Simulation summary

| compound | space group | system | functional | result |
|---|---|---|---|---|
| monoclinic CuScCl₂Br₂ | Cm, no. 8 | - | LDA | lowest zone-center optical phonon frequency (negative if imaginary) 48.81 1/cm |
| tetragonal LaZnPO | P4/nmm, no. 129 | +1% biaxial strain in the (100) plane | PW91 | lowest zone-center optical phonon frequency (negative if imaginary) 68.96 1/cm |
| SiHfSe4 | Cmmm | - | PET-OMAD-S (machine-learned potential) | lowest zone-center optical phonon frequency (negative if imaginary) -56.46 1/cm |
| TiNbCo4Al2 | Pmm2 | - | PET-OMat-S (machine-learned potential) | lowest zone-center optical phonon frequency (negative if imaginary) 131.1 1/cm |
| CuSbOS | R3m | at 2 GPa | SevenNet-0 (machine-learned potential) | lowest zone-center optical phonon frequency (negative if imaginary) 49.52 1/cm |
| Al4P2AsSb | Pmm2 | -3% biaxial strain in the (010) plane, other dimensions held | r²SCAN | lowest zone-center optical phonon frequency (negative if imaginary) 71.32 1/cm |
| Mg3Sb2P4 | P-43m | - | PBE | lowest zone-center optical phonon frequency (negative if imaginary) 86.44 1/cm |
| cubic Mn₃RhN | Pm3̄m, no. 221 | - | PET-OMat-S (machine-learned potential) | lowest zone-center optical phonon frequency (negative if imaginary) 124.2 1/cm |
| cubic lanthanum dihydride | - | +1.5% uniaxial strain along [001] | PET-OMAD-S (machine-learned potential) | lowest zone-center optical phonon frequency (negative if imaginary) 652.0 1/cm |
| tetragonal WNb₃ | P4/mmm, no. 123 | +1.6% biaxial strain in the (100) plane, other dimensions held | PBEsol | lowest zone-center optical phonon frequency (negative if imaginary) 141.8 1/cm |
| Hf2AuCuSi4 | P-4m2 | - | PET-MAD-S 1.6 (machine-learned potential) | lowest zone-center optical phonon frequency (negative if imaginary) 86.60 1/cm |
| HfSSe | - | free-standing 2D crystal, +0.5% biaxial strain in its plane | LDA | lowest zone-center optical phonon frequency (negative if imaginary) 108.3 1/cm |
| trigonal CaMg₂As₂ | P3̄m1, no. 164 | - | r²SCAN | lowest zone-center optical phonon frequency (negative if imaginary) 114.8 1/cm |
| WSnS4 | P-6m2 | - | SevenNet-l3i5+D3(BJ) (machine-learned potential) | lowest zone-center optical phonon frequency (negative if imaginary) 27.87 1/cm |
| orthorhombic calcium selenate | Cmcm, no. 63 | on the lattice of CaSO4 | MACE-MPA-0 (machine-learned potential) | lowest zone-center optical phonon frequency (negative if imaginary) 39.05 1/cm |
| epsilon-iron monosilicide | P2₁3, no. 198 | - | SevenNet-0 (machine-learned potential) | lowest zone-center optical phonon frequency (negative if imaginary) 116.8 1/cm |
| tetragonal Ni₃Ag₃Sn₂ | P4mm, no. 99 | - | MACE-MPA-0 (machine-learned potential) | lowest zone-center optical phonon frequency (negative if imaginary) 55.26 1/cm |
| trigonal Ga₃P₂As | P3m1, no. 156 | on the lattice of In3P2As | GFN1-xTB (tight binding) | lowest zone-center optical phonon frequency (negative if imaginary) 57.53 1/cm |
| tetradymite-type Sb2SeTe2 | R-3m | +3% uniaxial strain along [11-20] | PET-MAD-S 1.6+D3(BJ) (machine-learned potential) | lowest zone-center optical phonon frequency (negative if imaginary) 41.72 1/cm |
| hexagonal B₂NP | P6̄m2, no. 187 | - | rev-vdW-DF2 | lowest zone-center optical phonon frequency (negative if imaginary) -207.5 1/cm |
| Os | P63/mmc | +1% biaxial strain in the (11-20) plane | PBE | lowest zone-center optical phonon frequency (negative if imaginary) 156.3 1/cm |
| monoclinic Y₂TaNbO₈ | C2, no. 5 | - | MACE-MPA-0 (machine-learned potential) | lowest zone-center optical phonon frequency (negative if imaginary) 110.7 1/cm |
| 2H-YCuO2 | P63/mmc | at 3 GPa | PBE | lowest zone-center optical phonon frequency (negative if imaginary) 33.63 1/cm; ε∞ (isotropic average) 4.919 |
| trigonal Al₄Te₂SeS | P3m1, no. 156 | +1.5% biaxial strain in the (0001) plane | PBE+D3(BJ) | lowest zone-center optical phonon frequency (negative if imaginary) 21.18 1/cm |
| tetragonal MoW | P4/mmm, no. 123 | - | PBE | lowest zone-center optical phonon frequency (negative if imaginary) 79.80 1/cm |
| rhombohedral Al₂PSb | R3m, no. 160 | +2.4% shear strain between [1-100] and [11-20] | PBEsol | lowest zone-center optical phonon frequency (negative if imaginary) 69.36 1/cm |
| trigonal Hf₂Si₃C₅ | P3m1, no. 156 | +3% biaxial strain in the (11-20) plane, other dimensions held | PBEsol | lowest zone-center optical phonon frequency (negative if imaginary) 27.19 1/cm |
| monoclinic SnGeSi₄N₈ | Pm, no. 6 | - | PBEsol | lowest zone-center optical phonon frequency (negative if imaginary) 94.32 1/cm; ε∞ (isotropic average) 4.775; n∞ (orientational average) 2.185 |
| cubic Mg₂ZrO₄ | Fd3̄m, no. 227 | - | PBE | lowest zone-center optical phonon frequency (negative if imaginary) 153.9 1/cm; ε∞ (isotropic average) 3.635; n∞ (orientational average) 1.907; signed birefringence (nε − nω) 0.000 |
| monoclinic ZrWO₅ | Pm, no. 6 | - | PET-OMat-S (machine-learned potential) | lowest zone-center optical phonon frequency (negative if imaginary) 40.76 1/cm |
| NiAs-type AlAs | P63/mmc | - | PET-OMat-S (machine-learned potential) | lowest zone-center optical phonon frequency (negative if imaginary) 140.1 1/cm |
| monoclinic Ta₆MnCoC₈ | C2/m, no. 12 | - | MACE-MPA-0 (machine-learned potential) | lowest zone-center optical phonon frequency (negative if imaginary) 78.90 1/cm |